| Compound | Space group | Case | Functional | Remark | Result |
|---|---|---|---|---|---|
| Ca<sub>4</sub>AlGa<sub>3</sub>O<sub>10</sub> | Fmm2, #42 | - | SevenNet-l3i5 (machine-learned potential) | - | formation energy from the elements -2.5 eV atom⁻¹ |
| Sc5Co4Ni | P4/mmm | - | r2SCAN | without LO-TO splitting | ω<sub>max</sub>(Γ) 304 1/cm |
| GeSi<sub>2</sub> | Imma, #74 | (001)-plane biaxial strain: -3% | PBEsol | - | lattice parameter a 3.780 Å; cell parameter along the b axis 11.32 Å; c lattice constant 5.626 Å; mass density 3.553 g cm⁻³; average nearest-neighbor distance ⟨d<sub>NN</sub>⟩ 2.339 Å; minimum distance from Si to its nearest neighbors 2.323 Å |
| KLiCdSe<sub>2</sub> | I-4m2, #119 | - | PBEsol | - | formation energy from the elements -1.0 eV atom⁻¹ |
| V<sub>6</sub>SnSb | Pm-3, #200 | - | PET-OMat-S (machine-learned potential) | - | mean atomic volume 15 A^3/atom |
| MgZn<sub>5</sub>S<sub>4</sub>Te<sub>2</sub> | Cm, #8 | - | PBEsol | doubtful | ⟨ε<sub>∞</sub>⟩ 6.729; direction-averaged n(0) 2.594 |
| Ti | Fddd | - | PBEsol+DMFT | - | long-time d-shell moment in the paramagnet (maximum over sites) 0.304 μ_B; maximum short-time (τ = 0) d-shell moment 1.706 μ_B; quasiparticle mass renormalisation 1.287 |
| PdInNiSn<sub>2</sub> | P3m1, #156 | - | HSE06 | - | wavenumber of the lowest-lying optical phonon at the Brillouin zone centre (negative if imaginary) 57.61 1/cm |
| TiNbRu<sub>2</sub> | Cmcm, #63 | - | r2SCAN | doubtful: the average over energy may be far from the value at the Fermi level itself, and can even change the other way | density of states N(E) averaged over approximately E<sub>F</sub> ± 0.2 eV 0.997 states/eV per atom |
| ZrIrCuZn | I-4m2, #119 | - | LDA | - | density of states N(E) averaged over approximately E<sub>F</sub> ± 0.2 eV 0.487 states/eV per atom; Fermi velocity averaged over the Fermi surface 3.257 10⁵ m/s |
| In<sub>2</sub>Al<sub>3</sub>As<sub>3</sub>P<sub>2</sub> | Imm2, #44 | - | PBEsol | - | formation energy from the elements -0.4 eV atom⁻¹ |
| Bi<sub>2</sub>Sc<sub>2</sub>STe<sub>5</sub> | R3m, #160 | - | HISS | - | theoretical direct gap E<sub>g</sub>,dir 1.261 eV |